Calculations on a neutral oxygen vacancy in CaIrO4 in P2_1 with r²SCAN yield a change of the net moment by a vacancy of 0.67 μB.

With r²SCAN, we obtain for a neutral Ir vacancy in Ir19Al14Si28 in I4/mmm a change of the net moment by a vacancy of 0.00 μB.

With r²SCAN, we obtain for a neutral nickel vacancy in NiPd4 in I4/mmm a change of the net moment by a vacancy of -0.75 μB.

Calculations on a neutral nickel vacancy in Lu15Co16Ni17 in F-43m with r²SCAN yield a change of the net moment by a vacancy of -0.15 μB.